polar orthorhombic (Pca21) HfO2 with Sc on 6.25% of the cation sites and compensating vacancies on 1.56% of the O sites ((111) film at -2% biaxial strain, one quasi-random Hf30Sc2O63 cell, uniform polarization reversal with oxygen crossing the cation planes, through Pbcm) was studied in r2SCAN+rVV10, where its mean distance moved by the anions relative to the cations equals 0.675 Å and its effective charge per anion over the polarization reversal path equals -2.03 e.